DFT results

| compound | space group | theory | polycrystalline longitudinal sound velocity [km/s] | polycrystalline transverse sound velocity [km/s] | ΘD (elastic) [K] | expt. |
|---|---|---|---|---|---|---|
| AlGa3P2Sb2 | Pm | DFT (PBEsol) | 4.947 | 2.811 | 322.4 | - |
| Zn3BeSe2S2 | #35 | AM05+U | 5.141 | 2.859 | 356.0 | - |
| MoCu3RuNi3 | Pmm2 | DFT (PBEsol) | 5.645 | 2.650 | 389.7 | - |
| CoNiCu3 | Cm | DFT (PBEsol) | 5.639 | 2.896 | 435.6 | - |
| Mn3CoSi | P213 | PET-OMat-S (machine-learned potential) | 6.204 | 3.394 | 498.4 | - |
| Al2In3PAs4 | #44 | DFT (PBEsol) | 4.730 | 2.585 | 292.3 | - |
| cubic WO3 | - | vdW-DF-C09 | 7.820 | 4.333 | 598.0 | WO3 (phase not stated): Debye temperature 380 K (1 to 55 K, calorimetric, heat capacity) |
| BiIrBa2O6 | #2 | DFT (PBEsol) | 4.490 | 1.774 | 242.5 | - |